DFT results

## orthorhombic ordered Si0.5Ge0.5 (space group Imm2), under biaxial strain of -2.25% in the (100) plane
PET-OMAD-S (machine-learned potential) results
energy relative to the unstrained cell: 10.91 meV/atom
mean in-plane stress, positive in tension: -3.603 GPa

## brookite (TiO2), strained +3.6% in shear between [010] and [001]
Buckingham (force field) results
energy relative to the unstrained cell: 6.760 meV/atom
shear stress: 5.682 GPa